Calculated properties

Compound  System  Functional  Remark  Energy change on moving the solute from a substitutional site in bulk NiAl to the segregation site [eV]
Ta substituting for Ni at the Σ3 (112)[1-10] symmetric tilt grain boundary in NiAl with the CsCl structure  Ni substitutional site, 2.4 Å off the boundary plane, 1 solute/0.80 nm²  r²SCAN  not checked against measurements  -0.07